Computed values

Li2Ag4Mg3Cd3F18 (space group P4/mbm) by r²SCAN+rVV10 → shear elastic modulus 36 GPa, Young's modulus of elasticity 95 GPa
VMnB8 (space group P2_12_12) by r2SCAN → crystallographic density Dx 4.30 g/cm³, decomposition energy ΔEd (compound minus competing phases) 54 meV atom⁻¹, E_coh 6.01 eV per atom, electronic density of states at the Fermi level N(EF) 0.16 per eV per atom